Calculated properties

ferroelectric orthorhombic hafnium dioxide, oxygen vacancy (VO), on the O site with 4 Hf neighbours at a mean 2.18 Å, net spin 1 μB at charge +1 and 0 μB at charge 0, in a metastable form at charge +1; HISS; mass-weighted displacement ΔQ between charge states +1 and 0 3.20 amu^½ Å; largest single-atom relaxation between charge states +1 and 0 0.11 Å
4H-SiC (P63mc), Tc on Si's site, on the quasi-cubic site of Si, net spin 2 μB at charge +1 and 1 μB at charge 0; DD-r2SCAN; mass-weighted displacement ΔQ between charge states +1 and 0 0.76 amu^½ Å; largest single-atom relaxation between charge states +1 and 0 0.05 Å
zinc-blende SiGe (F-43m), Pt on Si's site, an ordered alloy, net spin 2 μB at charge 0 and 1 μB at charge -1; DD-r2SCAN (remark: the same atoms are lower as another defect; the spin is unsure); mass-weighted displacement ΔQ between charge states 0 and -1 3.19 amu^½ Å; largest single-atom relaxation between charge states 0 and -1 0.15 Å
β-Si3N4 (P63/m), interstitial O, net spin 1 μB at charge -1 and 0 μB at charge -2; DD-r2SCAN (remark: one charge is never the lowest (negative U)); mass-weighted displacement ΔQ between charge states -1 and -2 6.70 amu^½ Å; largest single-atom relaxation between charge states -1 and -2 0.84 Å
hexagonal gallium(III) nitride, calcium replacing gallium (CaGa), net spin 1 μB at charge 0 and 0 μB at charge -1; DD-r2SCAN; mass-weighted displacement ΔQ between charge states 0 and -1 1.96 amu^½ Å; largest single-atom relaxation between charge states 0 and -1 0.14 Å
indium gallium zinc oxide (P2/m, #10), gallium vacancy (VGa), with its cations ordered, net spin 1 μB at charge 0 and 0 μB at charge -1; r2SCAN (remark: one charge is never the lowest (negative U); the same atoms are lower as another defect; the spin is unsure); mass-weighted displacement ΔQ between charge states 0 and -1 4.83 amu^½ Å; largest single-atom relaxation between charge states 0 and -1 0.40 Å
alpha-quartz silicon dioxide (P3221, #154), selenium replacing oxygen (SeO), net spin 1 μB at charge -1 and 0 μB at charge -2, in a metastable form at charge -2; HSE06 (remark: one charge is never the lowest (negative U); it has rearranged away from the named sites); mass-weighted displacement ΔQ between charge states -1 and -2 17.16 amu^½ Å; largest single-atom relaxation between charge states -1 and -2 1.51 Å
Si2N2O (Cmc21), vacancy of O, net spin 0 μB at charge +2 and 1 μB at charge +1; HISS (remark: one charge is never the lowest (negative U)); mass-weighted displacement ΔQ between charge states +2 and +1 4.25 amu^½ Å; largest single-atom relaxation between charge states +2 and +1 0.51 Å
zircon-type hafnium orthosilicate, hafnium vacancy (VHf), net spin 0 μB at charge 0 and 1 μB at charge -1; HISS (remark: one charge is never the lowest (negative U)); mass-weighted displacement ΔQ between charge states 0 and -1 6.23 amu^½ Å; largest single-atom relaxation between charge states 0 and -1 0.88 Å
HfZrO4 (Pc), Mg on Hf's site, net spin 1 μB at charge -1 and 0 μB at charge -2; DD-r2SCAN (remark: one charge is never the lowest (negative U)); mass-weighted displacement ΔQ between charge states -1 and -2 2.87 amu^½ Å; largest single-atom relaxation between charge states -1 and -2 0.17 Å